Computed values

formula, symmetry, system, theory, remark, valence band maximum below the vacuum level [eV]
IrAsTe(001) slab, P213, 12.3 Å thick, HISS, -, 5.44
BaGeAs2(110) slab, I-42d, 10.5 Å thick, DFT-HSE06, -, 4.32
trigonal bismuth trifluoride(0001) slab, -, 7.2 Å thick, DFT-HSE06, -, 9.32
SnLiBr3(11-20) slab, R3c, 7.2 Å thick, DFT-r2SCAN, -, 6.40
GeSi2(100) slab, I41/amd, "7.8 Å slab, dangling bonds saturated with H", DFT (LDA), -, 4.51
ordered Hg0.5Zn0.5S0.25Te0.75(010) slab, Cm, 10.8 Å thick, r2SCAN-L, -, 5.31
Ag3RbTe2(110) slab, C2/m, 8.7 Å thick, HISS+SOC, -, 4.27
CsLiCl2, P4/nmm, "(001) surface, 9.4 Å film", MS2, -, 6.13
Cs2NaTiF6, Fm-3m, "(110) surface, 9.3 Å film", HISS, doubtful: this k-mesh is coarse for a metal, 5.34
PtSn4S3Se7, Cm, "2D form, 1L nanosheet", DFT-HSE06, doubtful, 6.53
PbClI, P4/nmm, "(100) surface, 14.2 Å film", HISS+SOC, -, 7.04
ordered W0.5Mo0.5Se0.5Te1.5, -, "neutral Te vacancy (site 1 of 3) in a sheet, 36-site supercell", HISS, doubtful, 5.56
wurtzite-stannite ZnAg2SiS4(010) slab, -, 13.8 Å thick, DFT-HSE06, -, 5.92
Mo2SSe2Te, Cm, "sheet, 1 layer", HSE06+D3, doubtful, 5.31
Si, P21/m, "(001) surface, 15.7 Å film, hydrogen-capped", TASK, -, 4.29
ullmannite-type BiIrTe(001) slab, -, 6.5 Å thick, DFT-r2SCAN, -, 4.75
SnPb3O6(11-20) slab, R-3, 5.9 Å thick, DFT (LDA), -, 5.52
AuSrSbSe3(010) slab, P21/m, 8.0 Å thick, rMS-RPBEl, -, 4.78
AuNaC2(110) slab, P4/mmm, 5.3 Å thick, DFT-r2SCAN, -, 5.65
α-tellurium dioxide(100) slab, P41212, 12.1 Å thick, DFT-PBEsol, -, 5.71
BaCu2Se2, Pnma, "(001) surface, 5.3 Å film", HSE12s, -, 4.08
Zr2SSeTe2, Pm, "sheet, 1 layer", HISS+SOC, doubtful: this k-mesh is coarse for a metal, 5.10
Al2Te5, C2/m, "2D form, 3 monolayers", r2SCAN+D3(BJ), -, 5.00
LiSbS(100) slab, P21/m, 8.8 Å thick, DFT-HSE06, -, 4.92
KCNSe(010) slab, P21/c, 7.5 Å thick, DFT (LDA), -, 5.68
InCdPSe, -, "(11-20) slab, ~8 Å thick, indexed on the ordered crystal's axes, outermost P replaced by Sb", DFT-PBEsol, -, 5.08
MnBa2B2O6(100) slab, C2/m, 12.5 Å thick, DFT-HSE06, not the ground state, 3.79
Al2InAs3(110) slab, Cmc21, 12.3 Å thick, SCAN+rVV10, -, 5.46
AuKBr3(100) slab, C2/m, 21.5 Å thick, DFT-HSE06, -, 6.14
ordered BeHg0.5Zn0.5Se2(010) slab, Cm, 3.9 Å thick, DFT-r2SCAN, -, 6.33
Ga3In3S2Te4, Cm, "2D form, 1L nanosheet", rVV10, -, 5.43
AgInS2 (silver indium sulfide), Pna21, "(100) face, 10.5 Å thick", DFT-r2SCAN, -, 5.92